DFT results

r²SCAN+rVV10 run on Li2H (space group Pbcn) finished: smallest principal value of ħω_p = 3.21 eV, intermediate-to-maximum principal plasma frequency ratio = 0.98, solar absorptivity of a planar surface = 46 %, T_vis (daylight, 10 nm thick film) = 79 %, localized surface plasmon resonance quality factor −ε1/ε2 at 1550 nm = 2.64, optical reflectance for 1550 nm light = 82 %
r2SCAN meta-GGA run on Ga4ON3 (space group P-43m) finished: modulus of rigidity (G) = 74 GPa, E = 193 GPa
r2SCAN meta-GGA run on Al2N3H3 (space group Cmc21) finished: modulus of rigidity (G) = 51 GPa, E = 121 GPa
r2SCAN meta-GGA run on LaTa2O5N (space group P4/mmm) finished: formation energy = -2.96 eV atom⁻¹